Calculated properties

According to PET-OMat-S (machine-learned potential), a neutral Ag interstitial in Sc2FeAg (space group P4/mmm) (32-atom cell, from the pure elements) has a formation enthalpy of 2.20 eV.
At the MACE-MPA-0 (machine-learned potential) level, a neutral Al antisite on the Mn site (Al_Mn) in CaMn₄Al₈ (space group I4/mmm, tetragonal) (vs. pure elements, 26 atoms/cell) (remark: not the ground state) shows a formation enthalpy of 0.20 eV.